Simulation summary

cubic Laves phase ZrW2 (111) on top of hexagonal BN (0001) by r2SCAN+rVV10 -> shortest interfacial contact distance 2.41 angstrom, interfacial dipole energy 0.60 eV